DFT results

1. gas-phase dissociative ionization e⁻ + GeCl4(py) → GeCl4⁺ + pyridine + 2 e⁻, py: pyridine: ωB97M-V//ωB97X-D3(BJ) (remark: not checked against measurements) thermochemical reaction threshold ΔE(0 K) 11.49 eV
2. zircon-type HfSiO4, N_{O}, charge +2, spin 1/2, about C1 symmetry, nucleus: Si with 4 O at 1.60 to 1.77 Å, 2.57 Å from the atom with the most spin: HSE06 (remark: a lower, rearranged state exists; the isotropic part lacks core polarization) isotropic ²⁹Si hyperfine parameter A_iso -23.6 MHz, anisotropic ²⁹Si hyperfine constant b (A∥ = a + 2b) -3.49 MHz
3. cleavage of the Si–Si bond in the Si cluster model Si(OH)3-SiH3 by HF in water, 3 added explicit waters, c(etchant) = 1 mol/L, along the associative path: r2SCAN-D4/SMD//B3LYP-D4 (remark: this method missed its lab check) ΔG(separated reactants → reactant complex) at 25 °C 11.4 kJ/mol, relative Gibbs free energy of TS1 (Si-F bond forming and 2 H transfers, 25 °C, separated reactants set to zero) 43.9 kJ/mol, G(adduct intermediate) − G(separated reactants) at 25 °C 29.1 kJ/mol, Gibbs free energy change from the separate reactants to transition state 2 (Si–Si bond rupture with 3 H transfers) at 25 °C 67.6 kJ/mol, Gibbs free energy of the product complex relative to the separated reactants at 25 °C -114.8 kJ/mol
4. LaIn3 (Pm-3m, no. 221), r2SCAN-relaxed structure: PBEsol resistivity–mean free path product, constant-λ approximation 12.4 ×10⁻¹⁶ Ω m²
5. the reaction CH3CH2CH2CH2* → CH3CH2CH2CH* + H* on Si-terminated C49-TiSi2(021) (axes a < c < b): optB88-vdW//rev-vdW-DF2 (remark: the same calculation in rev-vdW-DF2 missed its lab check) activation energy (Ea) relative to the adsorbed reactant state 0.97 eV
6. amorphous In-Ga-Zn-O (In:Ga:Zn = 3:1:1), O atom (neighbours Zn at 1.96 Å (which has 4 O), Zn at 2.06 Å (4 O), In at 2.10 Å (6 O), In at 2.21 Å (7 O); H at 2.28 Å; 2.28 Å from the defect) at interstitial H (charge 0; as H on metal; nearest metals Zn at 1.7 Å, Zn at 2.0 Å, In at 2.9 Å, In at 3.0 Å and In at 3.2 Å): LAK on r2SCAN geometries (remark: a learned potential made the glass; the structure isn't a minimum in HSE06; this form is never the stable one in HSE06) atomic s spin population ρs in the PAW sphere 0.004 electrons, np↑ − np↓ within the atomic PAW sphere 0.076 electrons
7. a-SiO2 (4.1 OH/nm²), reaction iPrOH → OiPr* + H* (by O-H scission, opening one of the surface's Si-O bonds; iPrOH = isopropanol), at a gas pressure of 10 Pa, in a 1.45 nm² simulation cell: transition-state theory on optB88-vdW//r2SCAN+rVV10 (remark: r2SCAN+rVV10 missed its lab check on sticking probabilities; a higher saddle may lie on the way; a lower path may exist; one patch of a glass that a learned potential made; the product can fall back, so it assumes a further step that takes 1 s; the slab has a lower form; with estimated vibrations) log10(r_net / s⁻¹) per site at 150 °C, competing reactions neglected -3.9, log10(r_net / s⁻¹) per site at 250 °C, competing reactions neglected -4.4, log10(r_net / s⁻¹) per site at 350 °C, competing reactions neglected -5.8, log10(r_net / s⁻¹) per site at 450 °C, competing reactions neglected -6.8
8. Pd_S point defect in a free-standing Cairo-pentagonal PdS2 monolayer: HSE06 (remark: a hybrid suits the metal reservoir poorly; not checked against measurements) formation energy when neutral (from fcc Pd and α-S) 1.83 eV, neutral defect formation energy (S-rich) 3.12 eV, neutral defect formation energy (Pd-rich) 1.19 eV
9. hydroxylated ZrO2(-111) in the monoclinic phase, with 4.5 bridging OH/nm², reaction O-H* + Ru(EtCp)2 → O-Ru(EtCp)* + EtCpH (Ru(EtCp)2 = bis(ethylcyclopentadienyl)ruthenium) at a full inhibitor layer of aniline (bound by aniline + OH* → C6H6N* + H2O; 2.3 per nm²), less one molecule per cell,, at a gas pressure of 10 Pa, in a 1.33 nm² simulation cell: transition-state theory on r2SCAN+rVV10 (remark: not checked against measurements; an unconfirmed saddle; the separated products may be too high; with estimated vibrations) log10(r_net / s⁻¹) per site at 150 °C, competing reactions neglected -16.2, log10(r_net / s⁻¹) per site at 250 °C, competing reactions neglected -13.5, log10(r_net / s⁻¹) per site at 350 °C, competing reactions neglected -11.6
10. Me-amd adsorbed on Sc/Si-terminated ScSi(010) (axes c < a < b), Me-amd: N,N'-dimethylacetamidinate: optB88-vdW//rev-vdW-DF2 (remark: the same calculation in rev-vdW-DF2 missed its lab check; the program warned about an electronic state) formation energy relative to CH4(g), NH3(g) and H2(g) 1.77 eV
11. calcium- and germanium-codoped wurtzite GaN, with 8.33% and 8.33% of cation sites occupied, respectively, unstressed, disorder represented by a single Ga40Ca4Ge4N48 quasirandom cell: r2SCAN+rVV10 average Bader charge of Ga 1.66 e, average Bader charge of Ca 1.45 e, average Bader charge of Ge 2.05 e, average Bader charge of N -1.67 e
12. product complex for the gas-phase ligand-exchange reaction Ti(CH3)Cl3 + AlH3 → TiH(CH3)Cl2 + AlH2Cl, calculated as a singlet: r2SCAN-D4//ωB97X-D3(BJ) (remark: not checked against measurements) relative enthalpy at 298 K (vs. separated reactants) -92.7 kJ/mol
13. a-TiO2 (4.1 OH/nm²), reaction C6H11* + H2 → C6H12 + H* at a full inhibitor layer of 3-hexyne (bound by hexyne + H* → C6H11*; 2.7 per nm²), at a gas pressure of 10 Pa, in a 1.46 nm² simulation cell: transition-state theory on optB88-vdW//r2SCAN+rVV10 (remark: r2SCAN+rVV10 missed its lab check on layers' densities and losses; one patch of a glass that a learned potential made; the loss may only thin the layer; with estimated vibrations) log10(r_net / s⁻¹) per site at 150 °C, competing reactions neglected -34.3, log10(r_net / s⁻¹) per site at 250 °C, competing reactions neglected -27.3, log10(r_net / s⁻¹) per site at 350 °C, competing reactions neglected -22.5, log10(r_net / s⁻¹) per site at 450 °C, competing reactions neglected -19.1
14. diamond cubic Si, (C_{Si} + v_{Si}) complex, charge +1, spin 1/2, about C3v symmetry, nucleus: Si with 4 Si at 2.35 to 2.36 Å, 5.55 Å from the atom with the most spin, mean of 3 alike: DD-PBE0 on HSE06 geometries (remark: sensitive to the k-mesh; the isotropic part lacks core polarization) isotropic ²⁹Si hyperfine parameter A_iso -5.86 MHz, anisotropic ²⁹Si hyperfine constant b (A∥ = a + 2b) -1.86 MHz
15. amorphous Al2O3 with 7.2 OH per nm², reaction Mo(CO)6 → Mo(CO)5* + CO at a full inhibitor layer of hexanethiol (bound by HexSH + OH* → C6H13S* + H2O; 4.5 per nm²), less one molecule per cell,, 1.11 nm² cell, gas at 10 Pa: transition-state theory on HSE06-D3(BJ)//r2SCAN+rVV10 (remark: not checked against measurements; from a constrained structure, not a true saddle; one patch of a glass that a learned potential made; the slab has a lower form; with estimated vibrations) log10(r_net / s⁻¹) per site at 150 °C, competing reactions neglected -26.5, log10(r_net / s⁻¹) per site at 250 °C, competing reactions neglected -21.5, log10(r_net / s⁻¹) per site at 350 °C, competing reactions neglected -18.1
16. gaseous ReS2, name: rhenium disulfide: B2GP-PLYP-D3(BJ)//ωB97X-D3(BJ) (remark: not checked against measurements) vertical electron affinity EA_v 2.55 eV, adiabatic electron affinity EA_ad 2.57 eV, vertical detachment energy of the anion 2.74 eV